Computed values

| Compound | Space group | Case | Theory | ∫(ρ↑ − ρ↓) dV over the atom's Voronoi cell [electrons] | PAW-sphere s spin population of the atom [electrons] | p-orbital spin population in the atom's PAW sphere [electrons] | N_d↑ − N_d↓ in the atom's PAW sphere [electrons] |
|---|---|---|---|---|---|---|---|
| monoclinic HfO₂ | P2₁/c, #14 | complex of an O vacancy and a Ca atom occupying a Hf lattice site, charge -1, spin 1/2, on the O site with 3 Hf at a mean 2.08 Å, about C1 symmetry, nucleus: Hf with 6 O at 2.03 to 2.22 Å, with the most spin | HSE06 hybrid DFT | 0.322 | 0.006 | 0.009 | 0.133 |